Calculated properties

1. SiH₃SiH₂ adsorbed on (110)-oriented molybdenum after prior adsorption of 2.3 C₅H₅ groups per nm², 1.75 nm² surface supercell: optB88-vdW//rev-vdW-DF2 (remark: the same calculation in rev-vdW-DF2 missed its lab check on clean surfaces; an adsorbate has partly split; an adsorbed state may be short-lived) E_form using SiH₄ gas and H₂ gas as references -3.32 eV
2. HCO adsorbed on PF₃-precovered Rh(111) with 3.0 PF₃ per nm², 1.01 nm² surface supercell: r2SCAN+rVV10//rev-vdW-DF2 (remark: the same calculation in rev-vdW-DF2 missed its lab check on clean surfaces; the slab's lower magnetic state isn't used) formation energy taking CH₄(g), H₂O(g) and H₂(g) as reference states 1.26 eV
3. Ir(100) surface with adsorbed Ir(cyclo[CCHCHCHCH])(C₂H₄)₂: RPBE//rev-vdW-DF2 (remark: the same calculation in rev-vdW-DF2 missed its lab check; an adsorbate's ring lies on the surface, and has nearly left its metal) ΔE_f (vs. Ir(s), CH₄(g), H₂(g)) 9.73 eV
4. SiHCl₂ adsorbed on Si-terminated Mo₃Si(110) precovered with 7.4 Br per nm², 1.35 nm² surface supercell: rev-vdW-DF2 (remark: this method missed its lab check on clean surfaces; an adsorbed state may be short-lived) formation energy taking HCl(g), SiH₄(g) and H₂(g) as reference states -0.85 eV, weakening of adsorption relative to the clean surface (positive if weaker) 2.01 eV
5. Al(acac) adsorbed on Al/Cu-terminated θ-CuAl2(101), acac: acetylacetonate: rev-vdW-DF2 (remark: this method missed its lab check) energy of formation from Al(s), CH₄(g), H₂O(g) and H₂(g) 3.26 eV